{"formula": "clean monoclinic ZrO₂(1̄11) surface", "case": "O atom (bonded to C) of intact adsorbed CO, adsorbed at a surface density of 0.75 × 10¹⁴ per cm²", "xc": "r2SCAN on r2SCAN+rVV10 geometries", "remark": "less sure, as electrons probably drifted into a level that the hole pulls down", "O Bader charge (core-hole state, incl. hole charge) [e]": -0.64, "ΔN_Bader of the adsorbate (core-hole state minus ground state, overestimates charge transfer)": 0.50}
{"formula": "SiH(CH3)3 adsorbed on Ir(111) precovered with 7.8 Si per nm²", "case": "1.03 nm² cell", "xc": "rev-vdW-DF2", "carbon–silicon bond length in the adsorbate [Å]": 1.88, "silicon–hydrogen bond length in the adsorbate [Å]": 1.51}